Task: estimate the LDA result for Y₃PbC (Pm-3m, No. 221).
Answer: density of states within about 0.2 eV of the Fermi level 0.474 states/eV per atom